When the (201) surface of LuBi2Cu3O3Se3 (space group Pmmn) is calculated with r²SCAN, the surface energy per unit area is 0.53 J m-2.